Calculated properties

With DFT-r2SCAN, we obtain for copper incorporated on the gold sublattice (Cu_Au) in CoAuSn₂ (space group P-3m1) (x_Cu = 25%) a density of states within about 0.4 eV of the Fermi energy of 0.574 states/eV per atom. Calculations on FeRh2In (space group Fm-3m) with DFT-PBEsol yield a density of states within about 0.4 eV of the Fermi energy of 1.002 states/eV per atom, a DOS spin polarization near EF of -73.89 % and a largest atomic spin magnetic moment of 3.273 μB. Calculations on Zn substituting for In in PtInF6 (space group C2/m) (1 in 4) with vdW-DF yield a density of states within about 0.4 eV of the Fermi energy of 0.397 states/eV per atom. With MS0, we obtain for sulfur incorporated on the phosphorus sublattice (S_P) in BaYP₂O₈ (space group P-3m1) (1 out of 6) a density of states within about 0.4 eV of the Fermi energy of 0.658 states/eV per atom. With DFT-r2SCAN, we obtain for In₅GaP₂Sb₄ (space group P1) a density of states within about 0.4 eV of the Fermi energy of 0.046 states/eV per atom. With DFT-HSE06, we obtain for a neutral Cd-on-La antisite in LaPdCd (space group P31m) (27-atom cell) a density of states within about 0.4 eV of the Fermi energy of 0.569 states/eV per atom. With DFT-PBEsol, we obtain for La₂FeIr₄Ge₃ (space group P-4m2) (remark: not the ground state) a density of states within about 0.4 eV of the Fermi energy of 0.638 states/eV per atom, a DOS spin polarization near EF of -14.53 % and a largest atomic spin magnetic moment of 2.522 μB. Calculations on MgLaPt (space group P4/nmm) with DFT-HSE06 yield a density of states within about 0.4 eV of the Fermi energy of 0.523 states/eV per atom. Calculations on Mg substituting for Ti in TiMn2Ge (space group Fm-3m) (1 in 8) with DFT-PBEsol yield a density of states within about 0.4 eV of the Fermi energy of 0.788 states/eV per atom, a DOS spin polarization near EF of -74.90 %, a total magnetic moment per cell of 17.53 μB and a largest atomic spin magnetic moment of 1.445 μB. Calculations on hafnium incorporated on the tungsten sublattice (Hf_W) (site 1 of 2) in TiTaW₂Co₁₂ (space group Amm2) (1 out of 4) with r2SCAN+SOC yield a density of states within about 0.4 eV of the Fermi energy of 0.816 states/eV per atom. Calculations on La2Rh4ZnGa3 (space group P-4m2) with r2SCAN+rVV10+SOC yield a density of states within about 0.4 eV of the Fermi energy of 0.464 states/eV per atom. With HISS, we obtain for a neutral cadmium vacancy (V_Cd) in Yb₂CdS₄ (space group I4₁/amd) (supercell of 28 atoms) a density of states within about 0.4 eV of the Fermi energy of 0.652 states/eV per atom.